Calculated properties

W(110), with half a layer of O in threefold hollows (2×1), surface W atom (bonded to O and 10 W, and to S of the adsorbate; 1.1 Å below the adsorbate-free surface's top heavy atom) beside the adsorbed product of the step H2S → SH* + H* (H2S dissociates at a bond to H), coverage 0.88 per nm² by r2SCAN+rVV10 (remark: the product may have lower forms) → bond length W-O 2.12 Å, shortest bond length W-W 2.64 Å, longest bond length W-W 3.22 Å, bond length W-S (to the adsorbate) 2.48 Å